Calculated properties

compound	space group	case	theory	remark	result
monoclinic As<sub>2</sub>Ga<sub>5</sub>P<sub>3</sub>	Cm, monoclinic	pressurized to 2 GPa	GFN1-xTB (tight binding)	-	atomic volume 22 Å^3/atom
TiAlGe	P-62m	-	PET-OMat-S (machine-learned potential)	-	elastic modulus C<sub>44</sub> 31.56 GPa; ν (Hill average) 0.372; longitudinal wave velocity of the polycrystalline aggregate 5.488 km s⁻¹; transverse sound velocity v<sub>t</sub> of the polycrystalline aggregate 2.475 km s⁻¹; Debye temperature from elastic wave velocities 328.9 K
orthorhombic N<sub>2</sub>OTaY	Fmm2, orthorhombic	-	HSE06 hybrid DFT	-	atomic volume 12 Å^3/atom
Mg2GeSe4	Fd-3m	at 1.5 GPa	DFT (PBEsol)	-	minimum optical phonon frequency ω<sub>min</sub> at the Γ point (imaginary modes negative) 48.33 1/cm
AlPS3Se	P1	-	DFT (PBEsol)	-	hole effective mass m<sub>h</sub>* harmonically averaged over directions 0.828 mₑ; Voigt–Reuss–Hill shear modulus 15.38 GPa; Young's modulus E in the Hill approximation 37.81 GPa; ν (Hill average) 0.230; longitudinal wave velocity of the polycrystalline aggregate 3.943 km s⁻¹
tetragonal AgZnZr	I4mm, tetragonal	-	DFT (PBEsol)	without LO-TO splitting	highest phonon wavenumber at q = 0 (without LO–TO splitting) 187 1/cm
orthorhombic AsInS<sub>4</sub>Zn	Imma, orthorhombic	-	PET-MAD-S 1.6+D3(BJ) (machine-learned potential)	-	atomic volume 21 Å^3/atom
orthorhombic AgS<sub>4</sub>ScSn	Imma, orthorhombic	-	DFT (PBEsol)	-	Voigt–Reuss–Hill shear modulus 23.28 GPa; Young's modulus E in the Hill approximation 63.23 GPa; ν (Hill average) 0.358; longitudinal wave velocity of the polycrystalline aggregate 4.901 km s⁻¹; transverse sound velocity v<sub>t</sub> of the polycrystalline aggregate 2.304 km s⁻¹; Debye temperature from elastic wave velocities 277.1 K
HfRhNiZn	I-4m2	-	r2SCAN meta-GGA	-	atomic volume 14 Å^3/atom
rhombohedral Al<sub>4</sub>As<sub>4</sub>SZn	R3m, rhombohedral	+0.8% biaxial strain parallel to (0001)	r2SCAN meta-GGA	-	minimum optical phonon frequency ω<sub>min</sub> at the Γ point (imaginary modes negative) 53.73 1/cm; mean clamped-ion dielectric constant 7.683; long-wavelength index of refraction (isotropic average) 2.772
trigonal As<sub>3</sub>I<sub>4</sub>PTe<sub>4</sub>	P3m1, trigonal	-	rVV10	-	effective mass of electrons 1.16 mₑ
Co3Ge	Pm-3m	-	PET-OMat-S (machine-learned potential)	-	minimum optical phonon frequency ω<sub>min</sub> at the Γ point (imaginary modes negative) 149.8 1/cm